amorphous SiO$_{2}$ film surface with an areal OH density of 4.1/nm², reaction O-H* + SiH3(NSi2H6) → O-SiH2(NSi2H6)* + H2, 1.45 nm² cell; r2SCAN+rVV10 (remark: one patch of a glass that a learned potential made; the slab has a lower form); lower bound on the transition state's imaginary frequency 815 cm-1